Computed values

BeSiS3 (C2221) (bands: hse06, direction: fastest, kelvin: 300, field: 20, length: 50, height: 0.4) was studied in ensemble Monte Carlo (on r²SCAN's valleys corrected by HSE06, with an input set by hand) (remark: with an input chosen by hand), where its electron peak velocity v_peak equals 1.75 10⁷ cm/s, its field strength at which the electron drift velocity rises to 90% of its maximum equals 110 kV/cm, its percentage fall in electron velocity from its maximum on doubling the field equals 17 %, its electron drift velocity v_d at E = 20 kV/cm equals 0.63 10⁷ cm/s, its average energy per electron in an electric field of 20 kV/cm equals 0.044 eV and its electron ⟨v⟩ over the first 50 nm travelled at F = 20 kV/cm equals 0.53 10⁷ cm/s.